crystal & system & functional & remark & integral reaction energy at this coverage, averaged from zero coverage [eV] \\
\hline
rearranged form of bare C54-TiSi2(001), after adsorbing 0.6 I per nm² & reaction I(g) → I(surface), 1.57 nm² cell & rev-vdW-DF2//r2SCAN+rVV10 & not checked against measurements & -3.06 \\